Calculated properties

compound	symmetry	case	functional	remark	result
Mg2PbSnSe4	P2/m	-	HSE06	-	ΔEf -0.90 eV/atom
Cu₅Au	P6̄2m, hexagonal	-	LDA	-	ΔEf 0.00 eV/atom
PtMgLaGe₂	I4̄m2, tetragonal	-	HSE06	-	electronic density of states near the Fermi level (within about 0.2 eV) 0.195 states/eV per atom; polycrystalline shear modulus in the Voigt-Reuss-Hill approximation 60.40 GPa; Young's modulus E in the Hill approximation 150.9 GPa; second-order elastic constant C11 168.0 GPa; second-order elastic constant C12 59.91 GPa; second-order elastic constant C13 68.37 GPa
ZrSi₂	P6₄22, hexagonal	on the lattice of TaSi2	HISS+SOC	-	electronic density of states near the Fermi level (within about 0.2 eV) 0.289 states/eV per atom
HfNa₂BaSe₃S	Cm, monoclinic	-	HSE06	doubtful: it includes the strain energy of another functional's geometry	ΔEf -1.61 eV/atom
CuPdScMg	F4̄3m, cubic	-	MACE-MPA-0 (machine-learned potential)	without LO-TO splitting	highest Γ-point phonon frequency 227 1/cm
TaPdTe3S	Cm	on the lattice of PtPdTe3S	rVV10	-	minimum optical phonon frequency ω_min at the Γ point (imaginary modes negative) 44.74 1/cm
ScGeSbTe4	R3m	+3% biaxial strain in the (0001) plane	HSE06	-	calculated electronic band gap 0.48 eV